Relaxed structures from a DFT study of Zr on Mo's site beside an adatom of H in free-standing monolayer 2H-MoTe2

They can include metastable forms and reference structures, such as a clean host or a free molecule. Learned potentials proposed many of the starting structures, and made any amorphous part.

A slab (HMo35Te72Zr, charge +1, net moment 2 μB), relaxed in r2SCAN+rVV10:
109
Lattice="21.2375 0 0 -10.6187 18.3922 0 0 0 20" pbc="T T F"
Te 7.082 2.047 8.126
Te 10.62 2.048 8.104
Te 14.16 2.043 8.109
Te 0.008 2.152 8.102
Te 1.785 5.141 8.116
Te 5.314 5.108 8.124
Te 8.852 5.109 8.113
Te 12.392 5.11 8.113
Te 15.932 5.111 8.111
Te -1.773 5.151 8.095
Te -3.542 8.183 8.113
Te 0.004 8.183 8.12
Te 3.547 8.182 8.11
Te 7.085 8.173 8.11
Te 10.622 8.175 8.114
Te 14.158 8.175 8.103
Te -5.305 11.237 8.113
Te -1.768 11.244 8.105
Te 1.767 11.242 8.105
Te 5.308 11.232 8.11
Te 8.853 11.239 8.12
Te 12.389 11.24 8.124
Te -7.063 14.288 8.128
Te -3.538 14.306 8.128
Te -0.001 14.303 8.105
Te 3.535 14.299 8.117
Te 7.058 14.278 8.111
Te -8.746 17.316 8.095
Te 8.76 17.314 8.106
Te -5.279 17.369 8.127
Te -1.761 17.371 8.112
Te 1.762 17.371 8.111
Te 5.27 17.355 8.092
Te 3.532 2.035 8.17
Te 17.716 2.035 8.155
Te 10.624 14.319 8.163
Mo 7.107 -0.001 9.922
Mo 10.619 0.01 9.907
Mo 1.791 3.145 9.945
Mo 5.321 3.072 9.932
Mo 8.861 3.066 9.912
Mo 12.389 3.059 9.905
Mo 15.918 3.073 9.913
Mo -1.775 3.17 9.929
Mo -3.535 6.14 9.91
Mo -0.002 6.137 9.918
Mo 7.086 6.136 9.912
Mo 10.62 6.132 9.907
Mo 14.166 6.139 9.906
Mo 3.548 6.151 9.918
Mo -1.771 9.21 9.907
Mo 1.78 9.208 9.908
Mo 5.316 9.194 9.909
Mo 8.849 9.193 9.911
Mo 12.399 9.19 9.911
Mo 15.92 9.194 9.907
Mo -7.065 12.246 9.922
Mo 7.069 12.249 9.915
Mo -3.531 12.252 9.912
Mo -0.001 12.263 9.906
Mo 3.535 12.251 9.907
Mo 10.619 12.253 9.928
Mo -5.304 15.328 9.931
Mo -1.755 15.328 9.911
Mo 1.76 15.324 9.905
Mo 5.304 15.328 9.915
Mo 8.792 15.267 9.938
Mo 6.983 18.347 9.926
Mo 3.534 18.387 9.908
Mo -8.798 15.286 9.957
Zr -10.584 18.384 9.967
Mo -7.01 18.367 9.96
Te 10.626 2.047 11.71
Te 14.153 2.043 11.706
Te 17.698 2.043 11.691
Te 3.55 2.056 11.727
Te 7.1 2.051 11.716
Te 5.321 5.125 11.716
Te 8.858 5.112 11.706
Te 12.393 5.109 11.697
Te 15.926 5.116 11.706
Te -1.785 5.175 11.743
Te 1.79 5.173 11.738
Te -3.543 8.187 11.702
Te 0.003 8.195 11.702
Te 3.547 8.193 11.712
Te 7.084 8.175 11.71
Te 10.623 8.17 11.704
Te 14.16 8.17 11.711
Te -5.294 11.224 11.713
Te -1.762 11.242 11.711
Te 1.766 11.244 11.707
Te 5.3 11.229 11.709
Te 8.843 11.227 11.714
Te 12.393 11.223 11.715
Te -7.032 14.249 11.745
Te -3.519 14.296 11.708
Te 0.004 14.3 11.709
Te 3.526 14.296 11.7
Te 7.036 14.262 11.734
Te 10.611 14.293 11.724
Te -5.229 17.362 11.747
Te -1.743 17.368 11.714
Te 1.76 17.369 11.701
Te 5.247 17.353 11.74
Te -0.002 2.232 11.789
Te -8.626 17.245 11.85
Te 8.698 17.287 11.775
H -10.23 18.317 11.908

A slab (HMo35Te72Zr, charge +1), relaxed in r2SCAN+rVV10:
109
Lattice="21.2375 0 0 -10.6187 18.3922 0 0 0 20" pbc="T T F"
Te 3.541 2.036 8.146
Te 7.088 2.043 8.115
Te 10.619 2.043 8.104
Te 14.166 2.04 8.109
Te 0.006 2.148 8.11
Te 1.786 5.134 8.128
Te 5.315 5.101 8.125
Te 8.854 5.108 8.107
Te 12.394 5.104 8.113
Te 15.934 5.103 8.108
Te -1.774 5.158 8.079
Te -3.539 8.177 8.112
Te 0.005 8.181 8.114
Te 3.549 8.182 8.1
Te 7.085 8.169 8.11
Te 10.62 8.168 8.107
Te 14.158 8.172 8.104
Te -5.302 11.232 8.107
Te -1.767 11.243 8.101
Te 1.771 11.237 8.107
Te 5.306 11.225 8.101
Te 8.857 11.236 8.125
Te 12.392 11.229 8.114
Te -7.073 14.286 8.14
Te -3.534 14.3 8.112
Te -0.003 14.299 8.101
Te 3.536 14.295 8.116
Te 7.064 14.275 8.125
Te 10.624 14.306 8.15
Te -8.767 17.32 8.078
Te 5.264 17.347 8.079
Te 8.759 17.309 8.109
Te -5.294 17.373 8.144
Te -1.761 17.366 8.107
Te 1.766 17.366 8.112
Te 17.731 2.023 8.163
Mo 7.115 0.006 9.916
Mo 10.62 0.002 9.904
Mo 1.815 3.11 9.939
Mo 5.326 3.053 9.925
Mo 8.857 3.069 9.908
Mo 12.39 3.051 9.903
Mo 15.927 3.066 9.911
Mo -1.761 3.195 9.926
Mo -3.532 6.126 9.907
Mo -0.019 6.138 9.914
Mo 7.089 6.128 9.908
Mo 10.622 6.127 9.904
Mo 14.171 6.133 9.903
Mo 3.555 6.165 9.913
Mo -1.767 9.211 9.903
Mo 1.782 9.197 9.905
Mo 5.311 9.193 9.906
Mo 8.853 9.186 9.908
Mo 12.389 9.184 9.908
Mo 15.926 9.191 9.904
Mo 3.543 12.248 9.905
Mo 7.056 12.231 9.913
Mo 10.637 12.25 9.926
Mo 14.169 12.226 9.916
Mo -3.532 12.255 9.907
Mo 0 12.26 9.902
Mo -5.286 15.309 9.923
Mo -1.762 15.322 9.907
Mo 1.757 15.316 9.904
Mo 5.296 15.337 9.914
Mo 8.824 15.261 9.94
Mo 6.968 18.318 9.927
Mo 3.546 18.384 9.907
Mo 3.557 -0.002 9.953
Mo -8.832 15.308 9.953
Zr -10.58 18.366 9.978
Te 7.105 2.046 11.717
Te 10.623 2.042 11.704
Te 14.158 2.041 11.704
Te 17.715 2.032 11.679
Te 3.56 2.059 11.736
Te 5.322 5.116 11.705
Te 8.858 5.11 11.706
Te 12.394 5.104 11.694
Te 15.929 5.109 11.705
Te 1.79 5.163 11.716
Te -3.539 8.181 11.695
Te 0.004 8.192 11.7
Te 3.548 8.191 11.715
Te 7.084 8.169 11.704
Te 10.621 8.163 11.705
Te 14.161 8.168 11.704
Te -5.292 11.221 11.709
Te -1.763 11.242 11.706
Te 1.768 11.239 11.7
Te 5.297 11.221 11.715
Te 8.848 11.223 11.706
Te 12.398 11.213 11.717
Te -7.042 14.248 11.72
Te -3.517 14.291 11.713
Te -0.001 14.296 11.706
Te 3.525 14.291 11.699
Te 7.039 14.256 11.719
Te 10.615 14.278 11.734
Te -5.246 17.365 11.717
Te -1.747 17.362 11.71
Te 1.762 17.364 11.696
Te -0.002 2.224 11.778
Te -1.784 5.182 11.751
Te 5.238 17.344 11.752
Te 8.685 17.277 11.78
Te -8.638 17.246 11.857
H -10.324 18.166 11.922

A slab (HMo35Te72Zr, charge +1, net moment 2 μB), relaxed in r2SCAN+rVV10:
109
Lattice="21.2375 0 0 -10.6187 18.3922 0 0 0 20" pbc="T T F"
Te 0.001 2.187 7.44
Te -8.723 17.298 7.44
Te 3.539 2.043 7.524
Te 7.084 2.044 7.514
Te 10.613 2.046 7.508
Te 14.15 2.039 7.524
Te 17.699 2.063 7.534
Te 1.787 5.145 7.514
Te 5.313 5.112 7.513
Te 8.848 5.108 7.506
Te 12.383 5.107 7.515
Te 15.919 5.115 7.516
Te -1.783 5.162 7.496
Te -3.543 8.186 7.513
Te 0.004 8.188 7.514
Te 3.543 8.187 7.501
Te 7.078 8.168 7.509
Te 10.615 8.169 7.516
Te 14.154 8.171 7.502
Te -5.301 11.23 7.513
Te -1.763 11.243 7.504
Te 1.769 11.243 7.508
Te 5.304 11.225 7.515
Te 8.841 11.234 7.525
Te 12.39 11.227 7.516
Te -7.039 14.266 7.495
Te -3.525 14.301 7.515
Te 0.003 14.302 7.508
Te 3.538 14.304 7.536
Te 7.037 14.258 7.478
Te 10.637 14.295 7.534
Te -5.269 17.366 7.514
Te -1.757 17.366 7.501
Te 1.754 17.373 7.515
Te 5.248 17.357 7.478
Te 8.77 17.324 7.606
Mo 10.61 0.005 9.31
Mo 17.501 0.014 9.328
Zr 0.176 0.101 9.323
Mo 1.792 3.114 9.314
Mo 5.312 3.067 9.309
Mo 8.852 3.071 9.307
Mo 12.379 3.059 9.311
Mo 15.917 3.075 9.317
Mo -1.782 3.161 9.316
Mo -3.546 6.144 9.311
Mo -0.009 6.144 9.31
Mo 7.086 6.13 9.307
Mo 10.61 6.125 9.308
Mo 14.153 6.141 9.309
Mo 3.554 6.165 9.308
Mo -1.769 9.21 9.307
Mo 1.779 9.206 9.308
Mo 5.309 9.187 9.31
Mo 8.839 9.19 9.311
Mo 12.395 9.186 9.309
Mo 15.917 9.189 9.308
Mo -7.07 12.249 9.311
Mo 3.538 12.245 9.312
Mo 10.622 12.246 9.317
Mo -3.527 12.254 9.307
Mo 0.002 12.262 9.308
Mo 7.058 12.263 9.32
Mo 8.763 15.148 9.328
Mo -8.771 15.267 9.316
Mo -5.303 15.312 9.31
Mo -1.755 15.33 9.308
Mo 1.755 15.333 9.312
Mo 5.333 15.34 9.32
Mo -7.025 18.386 9.314
Mo -3.504 18.386 9.308
Mo 3.53 18.373 9.319
Te 8.756 17.316 10.918
Te 3.544 2.046 11.1
Te 7.085 2.045 11.101
Te 10.609 2.046 11.109
Te 14.142 2.045 11.107
Te 17.695 2.084 11.105
Te 5.314 5.113 11.102
Te 8.847 5.107 11.109
Te 12.381 5.11 11.102
Te 15.916 5.124 11.108
Te -1.783 5.171 11.129
Te 1.79 5.152 11.105
Te -3.543 8.189 11.104
Te 0.004 8.191 11.102
Te 3.541 8.186 11.115
Te 7.077 8.164 11.109
Te 10.616 8.166 11.102
Te 14.156 8.172 11.114
Te -5.298 11.228 11.104
Te -1.764 11.243 11.11
Te 1.765 11.241 11.11
Te 5.296 11.216 11.112
Te 8.843 11.224 11.107
Te 12.396 11.221 11.108
Te -7.032 14.262 11.13
Te -3.523 14.299 11.101
Te -0.001 14.3 11.111
Te 3.529 14.299 11.094
Te 10.652 14.281 11.105
Te -5.262 17.365 11.106
Te -1.759 17.365 11.115
Te 1.743 17.37 11.112
Te 0.007 2.204 11.196
Te 7.022 14.243 11.166
Te -8.707 17.295 11.197
Te 5.227 17.351 11.166
H 8.442 17.138 12.56

A slab (HMo35Te72Zr, charge +1, net moment 2 μB), relaxed in HSE06:
109
Lattice="21.0747 0 0 -10.5374 18.2512 0 0 0 20" pbc="T T F"
Te 7.025 2.029 8.138
Te 10.535 2.032 8.113
Te 14.044 2.027 8.124
Te 0.004 2.143 8.127
Te -1.765 5.125 8.089
Te 1.769 5.121 8.1
Te 5.27 5.076 8.126
Te 8.78 5.07 8.129
Te 12.292 5.069 8.125
Te 15.805 5.076 8.116
Te -3.519 8.123 8.118
Te 0 8.124 8.127
Te 3.519 8.123 8.125
Te 7.029 8.113 8.122
Te 10.536 8.11 8.12
Te 14.044 8.112 8.116
Te -5.265 11.146 8.117
Te 5.264 11.148 8.119
Te 12.291 11.15 8.135
Te -1.756 11.16 8.118
Te 1.753 11.16 8.119
Te 8.783 11.153 8.138
Te -7.011 14.171 8.141
Te -3.516 14.196 8.144
Te -0.003 14.197 8.116
Te 3.508 14.192 8.136
Te 7.007 14.171 8.136
Te -8.668 17.171 8.106
Te -5.239 17.227 8.12
Te -1.755 17.241 8.133
Te 1.746 17.239 8.129
Te 5.225 17.22 8.098
Te 8.683 17.176 8.104
Te 3.507 2.022 8.178
Te 17.567 2.02 8.167
Te 10.541 14.206 8.184
Mo 10.535 0.018 9.914
Mo 8.791 3.036 9.916
Mo 12.285 3.034 9.911
Mo 5.279 3.061 9.929
Mo 15.787 3.057 9.914
Mo -1.778 3.174 9.922
Mo 1.781 3.164 9.932
Mo -3.509 6.095 9.908
Mo 0 6.085 9.914
Mo 3.51 6.095 9.917
Mo 7.018 6.09 9.915
Mo 10.537 6.087 9.911
Mo 14.056 6.089 9.907
Mo -1.762 9.136 9.907
Mo 1.759 9.138 9.91
Mo 5.276 9.128 9.913
Mo 8.783 9.117 9.915
Mo 12.293 9.115 9.913
Mo 15.798 9.124 9.908
Mo -7.005 12.14 9.923
Mo 7.004 12.149 9.923
Mo -3.513 12.154 9.914
Mo -0.002 12.174 9.91
Mo 3.51 12.156 9.914
Mo 10.54 12.156 9.936
Mo -5.273 15.217 9.936
Mo -1.745 15.208 9.918
Mo 1.741 15.206 9.914
Mo 5.263 15.219 9.925
Mo -3.515 18.244 9.929
Mo 3.512 18.245 9.916
Mo 6.915 18.201 9.931
Mo -8.727 15.157 9.968
Mo 8.732 15.159 9.953
Mo -6.926 18.221 9.957
Zr 10.558 18.197 9.962
Te 3.514 2.047 11.705
Te 7.037 2.037 11.711
Te 10.54 2.034 11.713
Te 14.04 2.032 11.702
Te 17.557 2.033 11.678
Te -0.007 2.206 11.745
Te -1.774 5.142 11.739
Te 1.769 5.142 11.741
Te 5.272 5.09 11.714
Te 8.784 5.073 11.698
Te 12.295 5.071 11.693
Te 15.803 5.082 11.702
Te -3.519 8.123 11.696
Te -0.002 8.13 11.693
Te 3.516 8.129 11.701
Te 7.028 8.113 11.706
Te 10.538 8.105 11.705
Te 14.048 8.107 11.702
Te -5.254 11.13 11.712
Te 5.255 11.141 11.713
Te 8.773 11.137 11.71
Te 12.3 11.13 11.711
Te -1.752 11.155 11.703
Te 1.75 11.158 11.703
Te -6.977 14.121 11.742
Te 6.982 14.149 11.731
Te -3.498 14.183 11.703
Te 0 14.191 11.711
Te 3.498 14.186 11.699
Te 10.53 14.174 11.727
Te -1.738 17.237 11.706
Te 1.743 17.238 11.699
Te 8.616 17.149 11.794
Te -5.192 17.221 11.765
Te 5.203 17.22 11.75
Te -8.537 17.088 11.857
H -10.223 17.898 11.911

A slab (HMo35Te72Zr, charge +1), relaxed in HSE06:
109
Lattice="21.0747 0 0 -10.5374 18.2512 0 0 0 20" pbc="T T F"
Te 7.025 2.027 8.136
Te 10.535 2.031 8.112
Te 14.043 2.026 8.119
Te 0.005 2.143 8.127
Te -1.765 5.124 8.085
Te 1.768 5.121 8.095
Te 5.269 5.072 8.127
Te 8.78 5.069 8.127
Te 12.292 5.07 8.122
Te 15.804 5.074 8.116
Te -3.519 8.122 8.115
Te 0.001 8.122 8.127
Te 3.52 8.122 8.122
Te 7.03 8.113 8.12
Te 10.536 8.11 8.119
Te 14.043 8.112 8.114
Te -5.264 11.145 8.116
Te 5.264 11.146 8.117
Te 12.292 11.15 8.134
Te -1.755 11.159 8.117
Te 1.754 11.159 8.117
Te 8.784 11.152 8.136
Te -7.008 14.171 8.144
Te -3.513 14.194 8.142
Te -0.002 14.194 8.115
Te 3.508 14.19 8.131
Te 7.008 14.171 8.137
Te -8.667 17.171 8.105
Te -5.235 17.225 8.119
Te -1.753 17.238 8.132
Te 1.747 17.237 8.127
Te 5.226 17.22 8.098
Te 8.688 17.178 8.102
Te 3.505 2.019 8.176
Te 17.568 2.021 8.161
Te 10.543 14.205 8.179
Mo 10.536 0.015 9.912
Mo 8.79 3.035 9.915
Mo 12.286 3.035 9.908
Mo 5.278 3.053 9.928
Mo 15.787 3.052 9.911
Mo -1.785 3.177 9.919
Mo 1.787 3.171 9.931
Mo -3.506 6.095 9.905
Mo 0 6.079 9.912
Mo 3.506 6.093 9.914
Mo 7.019 6.09 9.913
Mo 10.537 6.087 9.909
Mo 14.055 6.089 9.905
Mo -1.763 9.134 9.906
Mo 1.761 9.136 9.908
Mo 5.276 9.126 9.911
Mo 8.783 9.116 9.914
Mo 12.293 9.115 9.912
Mo 15.799 9.122 9.907
Mo -7.004 12.137 9.923
Mo 7.004 12.146 9.921
Mo -3.512 12.153 9.914
Mo -0.001 12.171 9.909
Mo 3.51 12.156 9.912
Mo 10.541 12.157 9.934
Mo -5.265 15.216 9.936
Mo -1.743 15.205 9.917
Mo 1.744 15.203 9.912
Mo 5.257 15.218 9.922
Mo 8.741 15.16 9.949
Mo -3.512 18.245 9.928
Mo 3.512 18.247 9.913
Mo 6.921 18.203 9.928
Mo -8.732 15.157 9.967
Mo -6.924 18.217 9.957
Zr 10.563 18.196 9.964
Te 3.511 2.044 11.704
Te 7.038 2.035 11.71
Te 10.541 2.033 11.71
Te 14.039 2.031 11.701
Te 17.557 2.034 11.677
Te -0.008 2.209 11.743
Te -1.773 5.142 11.738
Te 1.767 5.144 11.743
Te 5.271 5.087 11.709
Te 8.784 5.073 11.697
Te 12.295 5.071 11.692
Te 15.803 5.08 11.696
Te -3.519 8.122 11.695
Te -0.001 8.127 11.689
Te 3.517 8.127 11.699
Te 7.028 8.112 11.705
Te 10.538 8.105 11.704
Te 14.048 8.107 11.7
Te -5.253 11.128 11.711
Te 5.255 11.14 11.711
Te 8.774 11.137 11.708
Te 12.3 11.13 11.71
Te -1.751 11.153 11.701
Te 1.752 11.156 11.702
Te -6.976 14.122 11.739
Te -3.494 14.18 11.704
Te 0.002 14.189 11.71
Te 3.498 14.185 11.7
Te 6.984 14.152 11.724
Te 10.53 14.173 11.727
Te -1.735 17.235 11.705
Te 1.746 17.236 11.697
Te 5.204 17.221 11.745
Te -5.187 17.219 11.765
Te 8.619 17.152 11.791
Te -8.532 17.084 11.86
H -10.207 17.898 11.915

A slab (HMo35Te72Zr, net moment 1 μB), relaxed in HSE06:
109
Lattice="21.0747 0 0 -10.5374 18.2512 0 0 0 20" pbc="T T F"
Te -0.006 2.141 8.126
Te -6.974 14.155 8.129
Te -8.68 17.178 8.145
Te 3.503 2.032 8.185
Te 7.025 2.028 8.172
Te 10.539 2.03 8.186
Te 14.05 2.023 8.208
Te -1.764 5.099 8.187
Te 1.767 5.093 8.18
Te 5.271 5.074 8.17
Te 8.782 5.07 8.165
Te 12.291 5.065 8.18
Te 15.803 5.062 8.201
Te -3.512 8.114 8.172
Te 0.002 8.122 8.168
Te 3.514 8.12 8.159
Te 7.024 8.11 8.166
Te 10.535 8.114 8.178
Te 14.048 8.105 8.169
Te -5.261 11.142 8.174
Te 5.264 11.149 8.185
Te -1.751 11.151 8.16
Te 1.753 11.152 8.164
Te 8.773 11.158 8.178
Te 12.294 11.154 8.17
Te -3.497 14.19 8.168
Te 0.004 14.193 8.177
Te 3.499 14.188 8.191
Te 6.975 14.166 8.17
Te -5.237 17.229 8.176
Te -1.746 17.234 8.158
Te 1.742 17.236 8.182
Te 8.667 17.192 8.221
Te 17.574 2.013 8.279
Te 10.535 14.228 8.256
Te 5.237 17.23 8.27
Mo 3.578 0.009 9.968
Mo 13.984 -0.001 10.007
Zr 0.033 0.051 10.01
Mo 5.269 3.047 9.958
Mo 8.777 3.049 9.959
Mo 12.291 3.045 9.98
Mo -1.748 3.116 10.006
Mo 1.778 3.084 9.977
Mo 15.787 3.051 10.011
Mo -3.516 6.109 9.976
Mo 0.002 6.111 9.966
Mo 3.525 6.113 9.957
Mo 7.032 6.086 9.955
Mo 10.532 6.08 9.96
Mo 14.038 6.092 9.969
Mo -1.756 9.136 9.957
Mo 1.761 9.133 9.955
Mo 5.266 9.116 9.958
Mo 8.769 9.13 9.96
Mo 12.303 9.129 9.958
Mo 15.804 9.116 9.958
Mo 10.538 12.137 9.969
Mo -7.016 12.168 9.959
Mo -3.496 12.161 9.954
Mo -0.001 12.158 9.957
Mo 3.493 12.156 9.967
Mo 7.017 12.166 9.98
Mo -8.63 15.148 9.975
Mo 8.651 15.138 10.016
Mo -5.261 15.178 9.958
Mo -1.751 15.215 9.957
Mo 1.746 15.21 9.975
Mo 5.246 15.156 10.009
Mo -3.479 18.241 9.956
Mo -0.013 18.241 9.967
Mo 6.965 18.237 10.107
Te 3.52 2.035 11.749
Te 7.024 2.028 11.741
Te 10.519 2.03 11.749
Te 5.273 5.076 11.742
Te 8.777 5.072 11.749
Te 0.005 8.133 11.748
Te 7.022 8.106 11.747
Te 10.535 8.114 11.738
Te -5.256 11.145 11.739
Te 5.253 11.13 11.749
Te -1.753 11.153 11.75
Te -3.496 14.186 11.743
Te -0.013 14.183 11.748
Te 10.572 14.192 11.718
Te -5.224 17.225 11.745
Te 14.018 2.04 11.792
Te 17.58 2.166 11.795
Te -1.749 5.143 11.778
Te 1.777 5.109 11.751
Te 12.28 5.08 11.757
Te 15.791 5.109 11.77
Te -3.511 8.134 11.755
Te 3.512 8.12 11.752
Te 14.046 8.119 11.754
Te 1.743 11.142 11.753
Te 8.78 11.141 11.76
Te 12.305 11.146 11.752
Te -6.956 14.146 11.798
Te 6.969 14.127 11.835
Te 3.465 14.152 11.776
Te -8.636 17.166 11.821
Te -1.758 17.23 11.76
Te 1.693 17.225 11.783
Te 5.098 17.153 11.802
H 6.987 18.203 11.834
Te 0.025 2.166 11.873
Te 8.814 17.111 11.874

A slab (HMo35Te72Zr, charge +2, net moment 1 μB), relaxed in HSE06:
109
Lattice="21.0747 0 0 -10.5374 18.2512 0 0 0 20" pbc="T T F"
Te 7.026 2.029 8.139
Te 10.535 2.035 8.11
Te 14.043 2.027 8.122
Te 0.008 2.144 8.124
Te -1.765 5.12 8.091
Te 1.769 5.118 8.103
Te 5.271 5.075 8.133
Te 8.781 5.07 8.128
Te 12.292 5.07 8.123
Te 15.803 5.077 8.118
Te -3.52 8.121 8.121
Te 0 8.121 8.134
Te 3.519 8.121 8.128
Te 7.029 8.11 8.117
Te 10.536 8.112 8.128
Te 14.044 8.109 8.11
Te -5.268 11.145 8.129
Te 5.264 11.145 8.13
Te -1.755 11.159 8.117
Te 1.749 11.158 8.117
Te 8.778 11.153 8.137
Te 12.294 11.153 8.14
Te -6.993 14.162 8.107
Te -0.005 14.196 8.118
Te 3.505 14.193 8.14
Te 6.986 14.159 8.097
Te -8.649 17.156 8.129
Te -5.231 17.227 8.113
Te -1.752 17.244 8.131
Te 1.743 17.242 8.123
Te 5.219 17.219 8.089
Te 8.673 17.164 8.119
Te 3.508 2.023 8.172
Te 17.567 2.023 8.157
Te -3.518 14.199 8.156
Te 10.538 14.209 8.179
Mo 10.537 0.023 9.914
Mo 8.792 3.035 9.918
Mo 12.285 3.035 9.91
Mo 5.276 3.052 9.933
Mo 15.79 3.054 9.913
Mo -1.781 3.165 9.924
Mo 1.791 3.159 9.937
Mo -3.507 6.091 9.911
Mo -0.001 6.076 9.919
Mo 3.505 6.092 9.922
Mo 7.024 6.094 9.918
Mo 10.538 6.084 9.913
Mo 14.052 6.093 9.909
Mo -1.765 9.139 9.912
Mo 1.761 9.14 9.915
Mo 5.283 9.118 9.917
Mo 8.771 9.123 9.919
Mo 12.305 9.12 9.917
Mo 15.789 9.115 9.912
Mo -7.013 12.175 9.927
Mo -3.508 12.151 9.919
Mo -0.004 12.171 9.914
Mo 3.502 12.155 9.916
Mo 7.013 12.178 9.924
Mo 10.535 12.162 9.935
Mo 8.681 15.11 9.942
Mo -5.299 15.221 9.942
Mo -1.742 15.216 9.92
Mo 1.738 15.215 9.914
Mo 5.284 15.216 9.922
Mo -3.515 18.241 9.93
Mo 3.511 18.24 9.913
Mo 6.895 18.21 9.926
Mo -8.685 15.096 9.965
Zr -10.509 18.215 9.958
Mo -6.892 18.233 9.963
Te 3.516 2.049 11.72
Te 7.041 2.036 11.713
Te 10.542 2.036 11.716
Te 14.04 2.03 11.701
Te 17.555 2.032 11.684
Te -1.776 5.135 11.743
Te 1.768 5.139 11.749
Te 5.275 5.088 11.714
Te 8.786 5.072 11.703
Te 12.295 5.069 11.697
Te 15.801 5.08 11.702
Te -3.52 8.12 11.7
Te -0.003 8.127 11.696
Te 3.517 8.127 11.707
Te 7.028 8.11 11.719
Te 10.538 8.106 11.703
Te 14.048 8.102 11.714
Te -5.257 11.128 11.709
Te 5.257 11.141 11.707
Te 8.769 11.142 11.714
Te 12.299 11.136 11.711
Te -1.751 11.154 11.712
Te 1.748 11.158 11.712
Te -3.498 14.186 11.7
Te 0.001 14.192 11.713
Te 3.497 14.191 11.694
Te 10.522 14.186 11.72
Te -1.732 17.242 11.71
Te 1.743 17.242 11.703
Te -0.005 2.203 11.754
Te -6.961 14.113 11.784
Te 6.965 14.147 11.762
Te 8.61 17.143 11.768
Te -5.177 17.223 11.779
Te 5.2 17.22 11.751
Te -8.491 17.064 11.857
H -10.123 17.906 11.911

A slab (HMo35Te72Zr, charge -1), relaxed in r2SCAN+rVV10:
109
Lattice="21.2375 0 0 -10.6187 18.3922 0 0 0 20" pbc="T T F"
Te 7.077 2.042 8.142
Te 10.619 2.042 8.141
Te 14.161 2.042 8.143
Te 0 2.144 8.11
Te -1.777 5.141 8.142
Te 1.778 5.141 8.141
Te 5.307 5.108 8.144
Te 8.849 5.109 8.138
Te 12.389 5.108 8.138
Te 15.931 5.107 8.145
Te -3.539 8.186 8.133
Te 0 8.189 8.138
Te 3.539 8.186 8.133
Te 7.079 8.176 8.14
Te 10.619 8.175 8.141
Te 14.159 8.175 8.14
Te -5.301 11.235 8.136
Te -1.766 11.244 8.135
Te 1.767 11.244 8.135
Te 5.301 11.235 8.137
Te 8.851 11.243 8.149
Te 12.387 11.243 8.148
Te -7.059 14.282 8.146
Te -3.532 14.302 8.141
Te 0.001 14.304 8.137
Te 3.533 14.302 8.142
Te 7.059 14.282 8.147
Te -8.76 17.313 8.103
Te 8.761 17.313 8.104
Te -1.762 17.366 8.134
Te 1.763 17.366 8.135
Te 3.524 2.036 8.171
Te 17.714 2.036 8.172
Te 10.619 14.327 8.192
Te -5.288 17.366 8.151
Te 5.289 17.365 8.153
Mo -1.783 3.126 9.949
Mo 1.783 3.126 9.948
Mo 5.314 3.065 9.941
Mo 8.849 3.066 9.932
Mo 12.389 3.066 9.932
Mo 15.924 3.065 9.942
Mo 7.081 6.132 9.932
Mo 10.619 6.129 9.932
Mo 14.157 6.132 9.932
Mo -3.545 6.159 9.935
Mo 0 6.159 9.937
Mo 3.546 6.159 9.934
Mo -5.303 9.198 9.932
Mo -1.77 9.207 9.932
Mo 1.771 9.207 9.932
Mo 5.304 9.198 9.933
Mo 8.848 9.194 9.935
Mo 12.39 9.194 9.935
Mo -7.06 12.24 9.94
Mo 7.061 12.24 9.941
Mo -3.531 12.257 9.933
Mo 0 12.262 9.932
Mo 3.531 12.258 9.934
Mo 10.619 12.255 9.95
Mo -5.291 15.311 9.942
Mo -1.762 15.325 9.933
Mo 1.763 15.325 9.934
Mo 5.291 15.31 9.944
Mo -3.511 18.389 9.937
Mo 0 18.386 9.932
Mo 3.512 18.389 9.938
Mo -8.792 15.289 9.964
Mo 8.792 15.289 9.965
Mo -7.034 18.376 9.957
Mo 7.035 18.376 9.959
Zr 10.619 18.372 9.969
Te 7.085 2.045 11.73
Te 10.619 2.043 11.723
Te 14.152 2.045 11.73
Te 3.537 2.051 11.729
Te 17.701 2.052 11.73
Te 5.31 5.115 11.726
Te 8.85 5.109 11.725
Te 12.388 5.109 11.725
Te 15.928 5.115 11.726
Te -1.782 5.157 11.737
Te 1.782 5.157 11.737
Te -3.539 8.189 11.732
Te 0 8.194 11.729
Te 3.539 8.188 11.732
Te 7.077 8.173 11.725
Te 10.619 8.171 11.726
Te 14.161 8.173 11.725
Te -5.293 11.228 11.733
Te -1.765 11.243 11.729
Te 1.765 11.243 11.729
Te 5.294 11.228 11.733
Te 8.845 11.231 11.734
Te 12.394 11.231 11.733
Te -3.522 14.296 11.732
Te 0 14.302 11.729
Te 3.522 14.296 11.733
Te 10.619 14.306 11.734
Te -5.257 17.361 11.739
Te -1.756 17.365 11.733
Te 1.756 17.365 11.734
Te 5.258 17.362 11.74
Te 0 2.193 11.794
Te -7.036 14.258 11.751
Te 7.037 14.257 11.752
Te -8.672 17.271 11.833
Te 8.672 17.27 11.834
H 10.615 17.954 11.897
